Calculated properties

Formula	Case	Method	Remark	Result
gaseous CH2BrI	name: bromoiodomethane	binary-encounter-Bethe (BEB) theory on G0W0 levels//ωB97X-D3(BJ)	this method missed its lab check	total electron ionization (EI) cross-section maximum 12.6 Å²
gaseous SeH(NHtBu)	name: (tert-butylamido)hydridoselenium	binary-encounter-Bethe (BEB) theory on Hartree-Fock orbitals with an ωB97M-V threshold	this method missed its lab check	total electron ionization (EI) cross-section maximum 17.0 Å²
gaseous Sb(OEt)2	name: diethoxoantimony	binary-encounter-Bethe (BEB) theory on G0W0 levels//ωB97X-D3(BJ)	this method missed its lab check	total electron ionization (EI) cross-section maximum 20.0 Å²
gaseous WEtF5	name: ethylpentafluorotungsten	binary-encounter-Bethe (BEB) theory on G0W0 levels//ωB97X-D3(BJ)	not checked against measurements	total electron ionization (EI) cross-section maximum 15.4 Å²; electron energy at which the ionization cross section peaks 100 eV
gaseous S(NEtMe)2	name: bis(ethylmethylamido)sulfur	binary-encounter-Bethe (BEB) theory on Hartree-Fock orbitals with an ωB97M-V threshold	this method missed its lab check	total electron ionization (EI) cross-section maximum 23.8 Å²
gaseous Mg(NH2)2	name: diamidomagnesium	binary-encounter-Bethe (BEB) theory on G0W0 levels//ωB97X-D3(BJ)	this method missed its lab check	total electron ionization (EI) cross-section maximum 8.98 Å²
gaseous GeCl3(Me-amd)	name: trichloro(N,N'-dimethylacetamidinato)germane	binary-encounter-Bethe (BEB) theory on Hartree-Fock orbitals with an ωB97M-V threshold	this method missed its lab check	total electron ionization (EI) cross-section maximum 25.2 Å²
gaseous SiBr3I	name: tribromoiodosilane	binary-encounter-Bethe (BEB) theory on Hartree-Fock orbitals with an ωB97M-V threshold	this method missed its lab check	total electron ionization (EI) cross-section maximum 19.1 Å²
gaseous Zn(allyl)Cl	name: (allyl)chlorozinc	binary-encounter-Bethe (BEB) theory on Hartree-Fock orbitals with an ωB97M-V threshold	this method missed its lab check	total electron ionization (EI) cross-section maximum 13.0 Å²